Calculated properties

Compound & Space group & Case & Theory & Remark & Result \\
\hline
Ru$_3$Ir$_2$Co$_5$ & P3m1 & Fe-on-Co substitution (site 1 of 5), Fe doping level: 20% & rev-vdW-DF2 & - & DOS within ~0.4 eV of E$_F$ 1.212 states/eV per atom; spin polarisation in the vicinity of the Fermi level -8.44 %; net spin magnetization integrated over the cell 7.87 μB; largest local spin magnetic moment μ$_{spin}$ 2.394 μB \\
Y$_4$RuCu$_3$ & P4/mmm & (110) facet, thickness t = 7.2 Å & DFT-HSE06 & - & DOS within ~0.2 eV of E$_F$ 0.636 states/eV per atom \\
La2C2O & C2/c & (010) surface, 4.3 Å film & DFT-PBEsol & - & DOS within ~0.2 eV of E$_F$ 0.446 states/eV per atom \\
In$_2$Sn$_5$ & Immm & (100) facet, thickness t = 8.5 Å & DFT-PBEsol & - & surface energy per unit area 0.45 J/m² \\
Ir$_6$NiGa$_5$ & - & (001) film, roughly 13 Å in thickness, a {110} face of the cubic parent, outermost gallium substituted with aluminum & DFT-r2SCAN & doubtful & electron work function 5.15 eV \\
La3AuAg3 & Imm2 & (100) surface, 7.4 Å film & vdW-DF-cx & - & electron work function 2.48 eV \\
MnFe$_2$Ni & R$\bar{3}$m & (11$\bar{2}$0) facet, thickness t = 7.3 Å & DFT-PBEsol & doubtful & DOS within ~0.2 eV of E$_F$ 1.261 states/eV per atom; spin polarisation in the vicinity of the Fermi level -16.38 %; largest local spin magnetic moment μ$_{spin}$ 3.348 μB \\
Zr$_3$O$_2$ & R$\bar{3}$c & - & SevenNet-l3i5 (machine-learned potential) & - & stiffness matrix element C44 62.27 GPa; ν$_H$ 0.371; longitudinal wave velocity of the polycrystalline aggregate 6.706 km/s; S-wave velocity of the polycrystalline material 3.034 km/s; Debye temperature (elastic) 417.1 K \\
BZrN$_2$Cl & I$\bar{4}$m2 & (100) facet, thickness t = 5.9 Å & DFT-r2SCAN & - & mean nearest-neighbour distance 1.743 Å; separation of the film's two opposite outermost atomic planes 4.862 Å; minimum nearest-neighbour distance 1.293 Å \\
NiZnAl$_4$ & Fddd & Sn-on-Al substitution, on 1 of 16 sublattice sites & TM & - & DOS within ~0.4 eV of E$_F$ 0.291 states/eV per atom \\
Y3MnAl3Ge2 & P-62m & - & DFT-PBEsol & not the ground state & lowest optical-branch frequency at the BZ center (negative for an imaginary mode) 127.0 cm-1 \\
Fe$_2$CoNi$_3$ & P$\bar{3}$m1 & (11$\bar{2}$0) facet, thickness t = 6.2 Å & DFT-HSE06 & doubtful: the cells may be in different spin or electronic states, so their differences needn't come from the stated change & DOS within ~0.2 eV of E$_F$ 0.225 states/eV per atom; spin polarisation in the vicinity of the Fermi level 13.35 %; largest local spin magnetic moment μ$_{spin}$ 3.414 μB \\
Ni2SnSb & P-6m2 & neutral Sn vacancy, 32-atom cell & PBEsol+DMFT & - & largest persistent d-electron local moment in the paramagnet 0.072 μB; max. instantaneous d moment 0.975 μB \\
H$_2$MnOCl$_2$ & Pnma & P-on-O substitution, P doping level: 25% & DFT-r2SCAN & doubtful: the cell's symmetry or starting geometry may have kept it from a lower structure & atomic volume change ΔΩ/Ω$_0$ 8.701 % \\
Ti$_4$NbN$_4$ & I4/m & neutral Ti monovacancy, 36 atoms per supercell & DFT-PBEsol & - & DOS within ~0.4 eV of E$_F$ 0.447 states/eV per atom \\
Sc$_5$SiTe$_4$ & I4/m & (100) facet, thickness t = 9.1 Å & DFT-PBEsol & - & calculated VBM–CBM gap 0.00 eV \\